Q: What does r²SCAN+rVV10 give for interstitial N in alpha-As2Te3 (C2/m) (remark: this charge state isn't settled)?
A: The d_NN(N–As) at q = -1 is 1.77 Å.